{"compound": "tetragonal Cs2FeF4", "space_group": "I4/mmm", "method": "HSE06 hybrid DFT", "calculated band-gap energy [eV]": 3.52}